Task: estimate the DFT-LDA result for In at the Ge position (InGe) (site 2 of 2) in ordered Ge1.5Si1.5N4 (C2) (1 in 6).
Answer: computed largest E_g near the Fermi energy 2.876 eV and computed highest occupied to lowest unoccupied eigenvalue gap 0.000 eV

Q: What does rVV10 give for a (1 0 0) slab of MnP-type ZrTe (11.1 Å film)?
A: The near-Fermi-level density of states (DOS, window half-width ≈ 0.2 eV) is 0.867 states/eV per atom.

Q: What does DFT (PBE) give for Fe2Co3Ni3 (P-4m2)?
A: The E_f is -0.05 eV atom⁻¹.

Q: What does DFT (r2SCAN) give for MgGe3O4 (Amm2)?
A: The direction-averaged hole mass m_h (harmonic mean) is 1.481 m₀.

Q: What does DFT (r2SCAN) give for a slab cut parallel to the (110) plane of TaNi2 (about 11 Å thick, with Fe for the outermost Ni)?
A: The workfunction is 5.03 eV.

Task: estimate the RPBE+D3 result for a sheet of Sb2S3 (C2/m) (1 layer).
Answer: VBM depth below vacuum 5.88 eV

Task: estimate the optB88-vdW result for Na2TaNbO6 (P4/m) (remark: doubtful).
Answer: direction-averaged hole mass m_h (harmonic mean) 1.719 m₀

Q: What does DFT (r2SCAN) give for the (10-10) surface of wurtzite InN (P63mc) (6.1 Å film)?
A: The CBM depth below vacuum is 4.49 eV.
Experiment gives InN (P63mc) an electron affinity of 5.7 eV.

Q: What does DFT (PBEsol) give for a (11-20) slab of GaAl2Sb3 (P3m1) (4.4 Å film) (remark: doubtful: it includes the strain energy of another functional's geometry)?
A: The surface energy γ is 0.53 J m-2.

Q: What does DFT (PBE) give for TaNbMo2Se8 (Pmm2) (remark: doubtful: it includes the strain energy of another functional's geometry)?
A: The E_f is -0.74 eV atom⁻¹.

Task: estimate the DFT (PBEsol) result for Ga at the Zn position (GaZn) (site 2 of 2) in 4H-ZnS (under +1.6% of biaxial strain in the (0001) plane, 1 in 16).
Answer: a-axis length 3.847 Å, c-axis lattice parameter 12.35 Å, average nearest-neighbor distance at the 4-coordinate dopant site 2.427 Å and change in average atomic volume 0.542 %

Q: What does DFT-LDA give for a sheet of W2HfMoS4Se4 (Pm) (1 layer)?
A: The near-Fermi-level density of states (DOS, window half-width ≈ 0.2 eV) is 0.400 states/eV per atom.